Calculated properties

## monoclinic SrFeO2Cl [C2/m, no. 12]
r²SCAN+U results
net moment: 0.0 μB per atom

## Li2GdYF8 [I-4]
r²SCAN results
net moment: 0.6 μB per atom

## monoclinic RbNpV2O8 [C2/m, no. 12]
r²SCAN+U results
net moment: 0.2 μB per atom

## cubic Ba2PdSbO6 [Fm-3m, no. 225]
r²SCAN results
net moment: 0.0 μB per atom

## hexagonal TlPuO2(CO3) [P63/mmc, no. 194]
r²SCAN results
net moment: 0.0 μB per atom

## tetragonal Hf3CoRh2 [P4/mmm, no. 123]
r²SCAN results
net moment: 0.0 μB per atom

## tetragonal Co2IrO6 [P42/mnm, no. 136]
r²SCAN+U results
net moment: 0.0 μB per atom

## tetragonal Cs2MnBr4Cl2 [I4/mmm, no. 139]
r²SCAN+U+rVV10 results
net moment: 0.0 μB per atom

## cubic Fr2AgAmBr6 [Fm-3m, no. 225]
r²SCAN+rVV10 results
net moment: 0.0 μB per atom

## orthorhombic Mg2(O2)F5 [Cmmm, no. 65]
r²SCAN results
net moment: 0.1 μB per atom

## Ti2NbCu2Zn2 [C2/m]
r²SCAN results
net moment: 0.0 μB per atom

## monoclinic Ni3Ti(PO4)4 [Pm, no. 6]
r²SCAN+U results
net moment: 0.2 μB per atom